DFT results

At the PET-OMat-S (machine-learned potential) level, Hf<sub>2</sub>NiCu [Amm2] (ε<sub>biax</sub> = +0.8% in the (010) plane) shows an E<sub>strained</sub> − E<sub>unstrained</sub> of 1.191 meV/atom and an average in-plane stress (σ<sub>xx</sub> + σ<sub>yy</sub>)/2 (tensile > 0) of 1.381 GPa.